First-principles data

We ran r²SCAN on orthorhombic Sn4Ag4Dy3 (Immm, no. 71) and found that its Ag–Sn nearest-neighbor distance is 2.72 Å, its Dy–Sn nearest-neighbor distance is 3.19 Å and its Dy–Ag nearest-neighbor distance is 3.24 Å. We ran r2SCAN+rVV10 on triclinic C18H14N4O6Zn (P-1, no. 2) and found that its O–H nearest-neighbor distance is 0.99 Å, its C–H nearest-neighbor distance is 1.08 Å, its C–O nearest-neighbor distance is 1.26 Å, its O–N nearest-neighbor distance is 1.27 Å, its C–N nearest-neighbor distance is 1.32 Å and its distance between nearest carbon atoms is 1.37 Å. When rhombohedral TiInS2 (R-3m, no. 166) is calculated with r²SCAN, the Ti–S nearest-neighbor distance is 2.42 Å and the In–S nearest-neighbor distance is 2.86 Å. When orthorhombic InZr4 (Imma, no. 74) is calculated with r²SCAN, the distance between nearest zirconium atoms is 2.87 Å and the Zr–In nearest-neighbor distance is 3.10 Å. We ran r2SCAN+rVV10 on monoclinic C5H4ClNO2 (P21/c, no. 14) and found that its H–O nearest-neighbor distance is 1.00 Å, its C–H nearest-neighbor distance is 1.08 Å, its C–N nearest-neighbor distance is 1.29 Å, its C–O nearest-neighbor distance is 1.35 Å, its distance between nearest carbon atoms is 1.36 Å and its C–Cl nearest-neighbor distance is 1.69 Å. We ran r²SCAN on orthorhombic Sn2InAg3 (Cmcm, no. 63) and found that its distance between nearest silver atoms is 2.82 Å, its Ag–In nearest-neighbor distance is 2.85 Å and its Ag–Sn nearest-neighbor distance is 2.88 Å. When monoclinic YNaGe2O6 (C2/c, no. 15) is calculated with r²SCAN, the Ge–O nearest-neighbor distance is 1.71 Å, the Y–O nearest-neighbor distance is 2.16 Å and the Na–O nearest-neighbor distance is 2.43 Å. We ran r2SCAN+U on monoclinic Cr2Ca3Si4O14 (C2/c, no. 15) and found that its Si–O nearest-neighbor distance is 1.59 Å, its Cr–O nearest-neighbor distance is 1.90 Å and its Ca–O nearest-neighbor distance is 2.18 Å. We ran r²SCAN on tetragonal ZnFe4V5 (P4/mmm, no. 123) and found that its V–Fe nearest-neighbor distance is 2.49 Å and its V–Zn nearest-neighbor distance is 2.67 Å. We ran r²SCAN on Li3Pd4Sb (I4/mmm) and found that its Li–Pd nearest-neighbor distance is 2.60 Å and its Pd–Sb nearest-neighbor distance is 2.68 Å. We ran r²SCAN on tetragonal Ga2Y2Ca (P4/mbm, no. 127) and found that its distance between nearest gallium atoms is 2.66 Å, its Y–Ga nearest-neighbor distance is 3.10 Å and its Ca–Ga nearest-neighbor distance is 3.17 Å. When tetragonal RuMgLa2Sr (P4/mmm, no. 123) is calculated with r²SCAN, the La–Ru nearest-neighbor distance is 2.72 Å, the Mg–Ru nearest-neighbor distance is 2.81 Å and the Sr–Mg nearest-neighbor distance is 3.84 Å.